Computed values

Mn on Ti's site in tetragonal SrTiO3 (I4/mcm) (charge -1, spin 2, about C1 symmetry, nucleus: Mn with 6 O at 1.92 to 2.10 Å, part of the defect and with the most spin) was studied in r²SCAN on HSE06 geometries (remark: some of the distortion may be the host's own), where its spin-up minus spin-down electron count in the atom's Voronoi cell equals 3.610 electrons. the reaction CoCp2* → Co(cyclo[CCHCHCHCH])(Cp)* + H* on Co/Si-terminated CoSi(100) precovered with 1.9 (Cp) per nm² (1.56 nm² cell) was studied in harmonic transition-state theory on rev-vdW-DF2 (remark: this method missed its lab check on clean surfaces' barriers; may be too fast, as any rise to the separated fragments isn't counted), where its log₁₀ of the forward rate constant kf (s⁻¹) at 200 °C equals 11.1, its log₁₀ of the forward rate constant kf (s⁻¹) at 300 °C equals 11.3 and its log₁₀ of the forward rate constant kf (s⁻¹) at 400 °C equals 11.5. Within transition-state theory on ωB97M-V//r²SCAN+rVV10, the reaction GaCl3(g) → GaCl2* + Cl* (dissociative adsorption; GaCl2 goes to the P atom and Cl to the In atom) at two bonded surface atoms (bare In and bare P) on (111)A-oriented InP with a clean 2×2 surface (cell cross-section 1.80 nm² parallel to the surface) (remark: r2SCAN+rVV10 missed its lab check on barriers) is found to have a log10[k(400 °C)/s⁻¹], starting from the adsorbed state of 11.0, a log10[k(550 °C)/s⁻¹], starting from the adsorbed state of 11.3 and a log10[k(700 °C)/s⁻¹], starting from the adsorbed state of 11.4. ZrO2 in the tetragonal P42/nmc phase with 3.12% silicon and 3.12% titanium substitution on the cation sublattice (zero external stress, random alloy modelled by one Zr30SiTiO64 SQS) was studied in LDA (remark: the same calculation in r2SCAN+rVV10 missed its lab check; the polar phase is strongly distorted), where its relative energy (polar Pca2_1 phase = 0) equals -30.5 meV per formula unit. Within LAK on r²SCAN geometries, an O atom (bonded to 3 In and 1 Zn; 2.58 Å from the defect) at an O vacancy (charge +2; the missing O was bonded to 2 In, 1 Ga and 1 Zn; nearest metals In at 2.3 Å, In at 2.6 Å, Zn at 2.7 Å, Ga at 2.7 Å and In at 3.4 Å) in In-Ga-Zn oxide (amorphous, 2:3:1 metal atomic ratio) (remark: such values missed their lab check; a learned potential made the glass) is found to have an oxygen-17 quadrupolar coupling C_Q of -1.64 MHz. a 4-layer stack of WS2 in AbA CaC BcB CbC stacking (sites lettered from the bottom, anions in capitals) was studied in rev-vdW-DF2 (remark: not checked against measurements; this method probably binds layers somewhat too strongly), where its per-interface interlayer cohesive energy equals 22.61 meV/Å^2. An O atom (bonded to 3 Ga; 2.37 Å from the defect) at an O vacancy holding one H (charge -1; as H on metal; the missing O was bonded to 3 Ga; nearest metals Ga at 1.5 Å, Ga at 1.7 Å, Ga at 2.0 Å, Ga at 3.1 Å and Ga at 3.3 Å) in Ga2O3 in the amorphous state was studied in r2SCAN (remark: such values missed their lab check; a learned potential made the glass; metals trap two of the electrons), where its oxygen-17 quadrupolar coupling C_Q equals 5.78 MHz and its electric field gradient asymmetry parameter equals 0.18. Vacancy-mediated migration of Ti in zirconium carbide (ZrC) (Fm-3m) (substituting for Zr, as a complex with a vacant Zr site) was studied in PBEsol on r²SCAN geometries (remark: not checked against measurements; a lower path may be missing; activation energies built on it missed their lab check), where its barrier to long-range 3D migration equals 5.24 eV and its highest saddle-point energy for solute jumps, relative to the most stable solute–vacancy pair equals 4.73 eV.